First-principles data

LaCo2B2 [#139], r²SCAN geometry by HSE06 + Boltzmann transport with a constant mean free path (remark: not checked against measurements) => orbital magnetoresistance with the field perpendicular to the current (three-axis average, field × mean free path = 100 T nm) 0.62 %, orbital magnetoresistance with the field perpendicular to the current (three-axis average, field × mean free path = 1000 T nm) 18 %, orbital magnetoresistance with field parallel to current (average of three axes, B times mean free path = 100 T nm) 0.40 %, orbital magnetoresistance with field parallel to current (average of three axes, B times mean free path = 1000 T nm) 12 %
the reaction WCl5* + Al* → WCl4* + AlCl* on W(110) by harmonic transition-state theory on optB88-vdW//rev-vdW-DF2 (remark: the same calculation in rev-vdW-DF2 missed its lab check on barriers; only an estimate, as no saddle converged) => log10 k_fwd (s⁻¹ per site, unit coverages) at 200 °C 12.1, log10 k_fwd (s⁻¹ per site, unit coverages) at 300 °C 12.2, log10 k_fwd (s⁻¹ per site, unit coverages) at 400 °C 12.2, 300 °C reverse rate constant per site at unit coverages, log10(k/s⁻¹) 5.0
amorphous Si3N4, surface groups: 4.3 NH2/nm² + 4.3 NH/nm², reaction N-H* + HfCp(NMe2)3 → N-Hf(C5H5)(NMe2)2* + HNMe2 (HfCp(NMe2)3 = (cyclopentadienyl)tris(dimethylamido)hafnium) at a full inhibitor layer of 2,2,6,6-tetramethyl-3,5-heptanedione (enol) (bound by Hthd + NH2* → C11H19O2* + NH3; 1.7 per nm²), lateral cell area 1.16 nm², under 10 Pa of gas by transition-state theory on optB88-vdW//r2SCAN+rVV10 (remark: not checked against measurements; from a constrained structure, not a true saddle; its edge-sharing tetrahedra may be unusually reactive; one patch of a glass that a learned potential made; the slab has a lower form; with estimated vibrations) => Arrhenius activation energy referenced to the adsorbed state at 250 °C 7.44 eV, log10 k_fwd (k_fwd in s⁻¹, adsorbed reactant) at 250 °C -60.7, log10 of the reactive sticking coefficient at 250 °C -71.1
SiMe3Cl adsorbed on hydroxylated hexagonal La2O3(0001), with 10.0 OH per nm², coverage 0.83 per nm², reacted: split into SiC3H9 (on O) and Cl (on La), 1 Si-Cl bond opened by RPBE-D3//r2SCAN+rVV10 (remark: not checked against measurements; one of several forms of this termination; the surface is metastable, as it has a lower form; other products may be lower) => ΔE_ads, reactive, from the gas phase (exothermic < 0) -2.05 eV
a-Al2O3 on a-InGaZnO4, Ga atom (bonded to 4 O at 1.77 to 1.93 Å; 5.9 Å from the defect's centre; 2.2 Å into the amorphous InGaZnO4 from the interface) at C on O's site with added H (charge +3; 0.3 Å into the amorphous InGaZnO4 from the interface) in a stack by r2SCAN ΔSCF on HSE06 geometries (remark: atoms' shifts narrowly missed their lab check; one small model of the interface; includes a wider rearrangement of the stack; atoms move off their sites; a lower structure may be missing) => Ga 2p binding energy shift with respect to the same atom without the defect 0.37 eV
amorphous MoO3, OH coverage 4.1 nm⁻² (native MoOx model), tricarbonyl(trimethylenemethane)ruthenium adsorbed on a full inhibitor layer of (dimethylamino)trimethylsilane (bound by SiMe3(NMe2) + H* → SiC3H9* + C2H7N; 2.7 per nm²), 1.46 nm² supercell by transition-state theory on optB88-vdW//r2SCAN+rVV10 (remark: not checked against measurements; one patch of a glass that a learned potential made; with estimated vibrations) => log10 of the rate coefficient for molecular desorption in s⁻¹ at 150 °C 10.7, log10 of the rate coefficient for molecular desorption in s⁻¹ at 250 °C 12.0, log10 of the rate coefficient for molecular desorption in s⁻¹ at 350 °C 12.9
self-supporting (100)-cut sheet of orthorhombic HfO2 (polar space group Pmn2_1, No. 31) made up of 7 layers of cations, indices defined for lattice constants 3.4, 5.1, 3.8 Å, nothing adsorbed by HSE06 on r2SCAN+rVV10 geometries (remark: not checked against measurements) => parent-crystal ΔE vs. bulk monoclinic (P21/c) 135.6 meV per cation
SiO2(101) (α-cristobalite, single SiOH: 4.9 nm⁻²), C atom (in C8H24N4Ta; bonded to 3 H and N; one of 8 alike) of the adsorbed product of the step O-H* + Ta(NMe2)5 → O-Ta(NMe2)4* + HNMe2, coverage = 0.61/nm2 by HSE06 ΔSCF on r2SCAN+rVV10 geometries (remark: its lab check passed, but had no case like this; the product may have lower forms) => C 1s core-electron binding energy (CEBE) from the adsorbate-free substrate's vacuum level on a scale anchored to one measured line 291.13 eV
H/Si(111) at 1 ML coverage (one H atop each surface Si), gain peak (mostly the antisymmetric C-H stretch of CH3 bonded to Si) in the infrared difference spectrum (after less before, reacting groups only, field normal to the surface, 20 cm-1 line width) of the step Si-H* + SiMe3(NMe2) → Si-SiMe3* + HNMe2, cell area 1.2 nm² by r2SCAN+rVV10 (remark: the product may have lower forms) => harmonic wavenumber 3092 1/cm
Hf0.5Zr0.5O2:(V,N) in the polar Pca2₁ phase, 6.25% cation-site V and 3.12% anion-site N, unstressed, one Hf15Zr15V2O62N2 special quasi-random structure, single-domain, long axis labelled 1, positive 3 along the polarization relative to the fluorite parent phase by r²SCAN (remark: not checked against measurements) => stiffness coefficient C44 84 GPa, stiffness coefficient C55 70 GPa, stiffness coefficient C66 113 GPa
dissociative electron attachment to gas-phase TeCl(NH2) yielding Cl⁻ and Te(NH2) by r2SCAN-D4//ωB97X-D3(BJ) (remark: not checked against measurements) => 0 K thermochemical limit for the reaction -0.79 eV
V + Au system (two neutral atoms in free space), lowest state found, referenced to the free atoms by scalar-relativistic Hartree-Fock (remark: not checked against measurements) => V(r = 0.3 Å) 10116.6 eV, V(r = 0.35 Å) 6756.6 eV, V(r = 0.4 Å) 4613.3 eV, V(r = 0.45 Å) 3242.0 eV, V(r = 0.5 Å) 2346.3 eV, V(r = 0.6 Å) 1299.5 eV
amorphous InGaZnO_x (In/Ga/Zn molar ratio 2/1/1), O atom (bonded to 2 In, 1 Ga and 1 Zn; 3.11 Å from the defect) at an O vacancy (charge +2; the missing O was bonded to 3 In and 1 Zn; nearest metals In at 2.1 Å, In at 2.4 Å, Zn at 2.5 Å, In at 2.8 Å and Zn at 3.1 Å) by HSE06 on r2SCAN geometries (remark: such values missed their lab check; a learned potential made the glass; includes a lasting rearrangement of the glass; the sign means little, as η is near 1) => ¹⁷O quadrupolar coupling constant C_Q -2.30 MHz
wurtzite GaN [#186], vacancy on the gallium sublattice adjacent to gallium-site boron, spin-polarized, total moment 1 μB at charge state -2 and 0 μB at charge state -3 by HSE06 + one-dimensional multiphonon theory (remark: the carrier changes its orbital on the way; from an extrapolated curve; other routes probably dominate; such values missed their lab check badly, and real capture can be far faster) => direct multiphonon hole capture cross-section at room temperature, charge state -3 1.3e-22 cm², direct multiphonon hole capture cross-section at 150 K, charge state -3 4.4e-23 cm², direct multiphonon hole capture cross-section at 450 K, charge state -3 8.4e-22 cm², hole trapping coefficient at room temperature via direct multiphonon emission, trap charge state -3 prior to capture 1.3e-15 cm³/s, Ea(σp) near 300 K, q = -3 before capture 0.09 eV
the reaction Mo((CH3)3CN)2(N(CH3)2)2* + H* → Mo((CH3)3CN)2(N(CH3)2)* + HN(CH3)2* on Mo/N-terminated β-Mo2N(001) by RPBE//rev-vdW-DF2 (remark: this method puts whole depositions too far uphill; the program warned about an electronic state) => energy change of the surface reaction, each species adsorbed on its own -0.82 eV
H-covered Si(001)-2×1, with one P atom just under the site, reaction H* + H* → H2(g) (recombinative desorption) at the two atoms of one dimer (Si-H and Si-H), 2.36 nm² cell by HSE06-D3(BJ)//r2SCAN+rVV10 (remark: r2SCAN+rVV10 missed its lab check on barriers; its electronic state is in doubt) => activation barrier 2.38 eV, Eb,rev referenced to the adsorbed products 1.18 eV
bare monoclinic WO3(001), ordered monolayer of the sulfonic acid C12H26O3S (R-SO3H → RSO3* + H*, R = dodecyl, H* on a surface anion), 3.69 molecules per nm², 2 per cell by r2SCAN+rVV10 on rev-vdW-DF2 geometries (remark: not checked against measurements; protons moved, so the layer isn't quite the equation's product) => reaction energy per molecule relative to the uncoated surface and gas-phase molecules (negative = favorable) -2.38 eV
decomposition of surface-bound CH3CCHC(CH2)O to surface-bound CH2CCHC(CH2)O and hydrogen adatom on Mo(110) by r2SCAN+rVV10//rev-vdW-DF2 (remark: the same calculation in rev-vdW-DF2 missed its lab check) => activation energy from the adsorbed reactant 0.54 eV
unsupported 4-cation-layer Hf0.5Zr0.5O2 (001) slab cleaved from the tetragonal P42/nmc phase, indices based on a 3.6 × 3.6 × 5.2 Å unit cell, layered Hf/Zr ordering, 2 adsorbed H2O per face, 26 Å² surface cell by LDA on r2SCAN+rVV10 geometries (remark: the same calculation in r2SCAN+rVV10 missed its lab check; it may have no barrier to the lower form; only metastable) => specific surface energy (mean of both faces, relative to the crystal and free H2O at 0 K) -0.53 J/m², energy of adsorption on the initially bare film, per H2O (negative when energetically favoured) -1.774 eV
decomposition of surface-bound CH3C(C)CHCCH3 to surface-bound CH3C(C)CHCCH2 and hydrogen adatom on Ru(0001) by RPBE//rev-vdW-DF2 => activation energy from the adsorbed reactant 0.41 eV
AlSb [F-43m], C on Al's site, charge +1 by PBEsol => C self-force constant (same in all directions) 9.3 eV/Å²
the gas-phase dissociative electron attachment e⁻ + Hf(OEt)2 → Hf(OEt) + OEt⁻ by PBE0-D3(BJ)//ωB97X-D3(BJ) (remark: not checked against measurements) => 0 K thermochemical limit for the reaction 3.51 eV
glassy InGaZnO4, O atom (bonded to 1 In, 1 Ga and 1 Zn; 3.69 Å from the defect) at an O vacancy (charge 0; the missing O was bonded to 1 In and 2 Ga; nearest metals Ga at 1.9 Å, In at 2.2 Å, Ga at 3.0 Å, In at 3.0 Å and Zn at 3.5 Å) by r²SCAN (remark: such values missed their lab check; a learned potential made the glass; includes a lasting rearrangement of the glass) => ¹⁷O quadrupolar coupling constant C_Q 4.00 MHz, quadrupolar asymmetry parameter ηQ 0.67
tetragonal HfH2, r²SCAN geometry by r2SCAN + spin-orbit coupling + Boltzmann transport with a constant mean free path (remark: the same calculation in r2SCAN missed its lab check) => ordinary Hall coefficient R0 at 295 K in a weak field parallel to a (negative for electron-like carriers) -1.29 ×10⁻¹⁰ m³/C, ordinary weak-field Hall coefficient at 295 K with the field along the c axis (negative for electron-like carriers) -11.7 ×10⁻¹⁰ m³/C, orientationally averaged weak-field ordinary Hall coefficient at 295 K -4.77 ×10⁻¹⁰ m³/C
dissociative electron ionisation of an isolated NiOI molecule giving neutral NiI, O⁺ and 2 outgoing electrons by PBE0-D3(BJ)//ωB97X-D3(BJ) (remark: not checked against measurements; the double hybrid and the other functionals disagree) => 0 K thermochemical limit for the reaction 17.04 eV
4H-SiC, interstitial boron atom, most stable geometry for each charge state by HSE06 (remark: not checked against measurements) => algebraically smallest eigenvalue of Pij, the elastic dipole tensor, in the +3 charge state with EF at the valence-band edge (positive if the crystal expands) -6.9 eV, middle principal elastic dipole moment at charge +3, Fermi level at VBM (sign convention: positive expands the crystal) 6.7 eV, P_max(q = +3, EF = E_VBM), largest eigenvalue of the elastic dipole tensor (positive = expansion) 6.7 eV
amorphous In-Ga-Zn oxide (In:Ga:Zn = 3:1:2), O atom (bonded to 3 In and 1 Zn; 2.80 Å from the defect) at an O vacancy holding one H (charge +1; as H on metal; the missing O was bonded to 1 In and 3 Zn; nearest metals Zn at 2.0 Å, In at 2.1 Å, Zn at 2.4 Å, Zn at 2.5 Å and Zn at 3.4 Å) by r²SCAN (remark: not checked against measurements; a learned potential made the glass; without the cell's charged background, about 0.2 eV higher per unit of positive charge; with the core hole its sign may differ) => O 1s binding energy shift in the initial-state approximation, relative to the O mean in the pristine film -0.13 eV, initial-state ΔBE(O 1s) vs. the same atom without the defect 0.17 eV
RuAl [Pm-3m], W migration by the vacancy mechanism, on Al's site, paired with a vacancy of Al, rich limits set by the pure elements or spontaneous vacancies, ignoring other compounds by r²SCAN (remark: this method missed its lab check; the vacancy wasn't relaxed in its final electronic state; diffusion in real samples may be far faster) => Ea for diffusion, equilibrium cv, Ru-rich 7.15 eV, Ea for diffusion, equilibrium cv, Al-rich 8.57 eV
SiH3CH3* dissociation into CH3* + SiH3* on the silicon-terminated (210) surface of TiSi (b < c < a setting) by harmonic transition-state theory on r2SCAN+rVV10//rev-vdW-DF2 (remark: the same calculation in rev-vdW-DF2 missed its lab check on barriers) => base-10 logarithm of the forward reaction rate constant in s⁻¹ at 200 °C 0.1, base-10 logarithm of the forward reaction rate constant in s⁻¹ at 300 °C 2.3, base-10 logarithm of the forward reaction rate constant in s⁻¹ at 400 °C 3.8, 300 °C reverse rate constant per site at unit coverages, log10(k/s⁻¹) 6.0, log10 of the reactive uptake coefficient per gas-surface collision at T = 300 °C -4.0
Al3O3N with an amorphous structure, one H2 molecule by r2SCAN on r2SCAN+rVV10 geometries (remark: not checked against measurements; a learned potential made the glass; for the intact gas, which may also react with the glass) => permeation energy barrier ΔE_perm (top of the easiest pathway through the glass, with the free gas as zero), median value for 5 cells 2.32 eV, median percolation barrier for diffusion through 5 glass cells, each measured from its deepest site 1.88 eV
gas-phase reaction SiH2Me2 + NH3 → SiHMe2(NH2) + H2 by transition-state theory on CCSD(T)//PBE0-D3(BJ) (remark: not checked against measurements; the barrier from the reactants' complex may be much higher) => log10 k_eff (s⁻¹) per molecule at 100 Pa co-reactant pressure and 200 °C -16.8, log10 k_eff (s⁻¹) per molecule at 100 Pa co-reactant pressure and 300 °C -13.4, log10 k_eff (s⁻¹) per molecule at 100 Pa co-reactant pressure and 400 °C -11.0
bare TiSi2 (C54) (001), tricarbonyl(trimethylenemethane)ruthenium adsorbed on a full inhibitor layer of trimethoxy(propyl)silane (bound by Si(nPr)(OMe)3 → SiC5H13O2* + CH3O*; 1.3 per nm²), less one molecule per cell,, lateral cell area 1.57 nm², under 10 Pa of gas by transition-state theory on r2SCAN+rVV10 (remark: not checked against measurements; the slab has a lower form; with estimated vibrations) => log10 of the equilibrium fractional coverage of the molecular (non-dissociated) precursor state at 250 °C, ignoring its reactions 0.0